First-principles data

ordered PbHf0.5Ti0.5O3 (P4mm, tetragonal)
functional: revTPSS
calculated lowest direct band-gap energy E_dir: 2.222 eV

Cs2Ag2CrO4 (C2/m, monoclinic)
functional: PBE+U
maximum site-projected spin moment: 2.980 μB

HfSnS2Se2, sheet, -3% uniaxial strain in its plane, at right angles to a shortest lattice vector
functional: PBE
remark: doubtful
work function Φ: 5.84 eV

Ti2Ni3C4 (P6_3/mmc, hexagonal)
functional: PBE
volume: 9.9 Å³/atom

PbSi3C2Ge2 (P3m1)
functional: r²SCAN
remark: doubtful: it includes the strain energy of another functional's geometry
heat of formation: 0.21 eV atom⁻¹

ordered In0.5Ga0.5P (P3m1, trigonal), +2.4% (0001) biaxial strain
functional: HSE06@PBE
calculated energy gap: 1.13 eV
experiment: In0.5Ga0.5P (phase not stated): band gap 1.83 eV (p-type)

2H-CuInO2 (P63/mmc)
functional: PBEsol
calculated density: 6.380 g/cc
mean distance to the closest neighbouring atom: 1.915 Å
a-axis lattice constant: 3.310 Å
lattice parameter c: 11.54 Å
In-site bond length averaged over the 6 nearest neighbours: 2.185 Å

ordered Cd0.5Zn0.5F2 (Cmmm, orthorhombic), -2% [100] uniaxial strain
functional: HSE06@PBE
calculated lowest direct band-gap energy E_dir: 5.341 eV